Computed values

[DFT-r2SCAN] ScSbS₃, nanosheet (remark: doubtful): E_vac − E_VBM = 5.70 eV
[DFT (LDA)] SnSiS2Se2, sheet (remark: doubtful): E_vac − E_VBM = 6.24 eV
[DFT-PBEsol] Sn2STe, sheet, +1% biaxial strain in its plane: E_vac − E_VBM = 4.30 eV
[DFT (LDA)] BiSb₃S₆, nanosheet, in-plane ε_xx = ε_yy = +0.8%: E_vac − E_VBM = 6.00 eV
[DFT-PBE] FeScO₂Cl₂, nanosheet (remark: not the ground state; doubtful): E_vac − E_VBM = 6.86 eV
[DFT-PBE] InSb₃Se₄Te₂, nanosheet (remark: doubtful): E_vac − E_VBM = 5.33 eV
[DFT-PBE] HgZnBr4, sheet: E_vac − E_VBM = 6.71 eV
[DFT-r2SCAN] GeS₂, nanosheet, uniaxial ΔL/L_0 = +1.5% along the in-plane direction orthogonal to a shortest lattice vector: E_vac − E_VBM = 5.95 eV
[HSE03] Sn3SSe5, sheet (remark: doubtful): E_vac − E_VBM = 6.45 eV
[DFT-PBE] CoIrCl₆, nanosheet, in-plane ε_xx = ε_yy = +2.25%: E_vac − E_VBM = 6.37 eV
[DFT-PBE] PbFI, nanosheet: E_vac − E_VBM = 6.57 eV
[DFT-PBEsol] Ge₂Bi₃SbTe₈, nanosheet, in-plane ε_xx = ε_yy = -3%: E_vac − E_VBM = 4.74 eV
[RPBE] SnGeS₂, nanosheet (remark: doubtful: it relaxed to a cell whose proportions differ from the given one's by over 8%): E_vac − E_VBM = 5.25 eV
[DFT (LDA)] Sc₂Ge₂Se₅, nanosheet: E_vac − E_VBM = 5.87 eV
[WC] SnBiSbTe4, sheet, +3% biaxial strain in its plane: E_vac − E_VBM = 5.20 eV
[DFT-r2SCAN] MoSSe, sheet, +2% biaxial strain in its plane (remark: doubtful): E_vac − E_VBM = 6.04 eV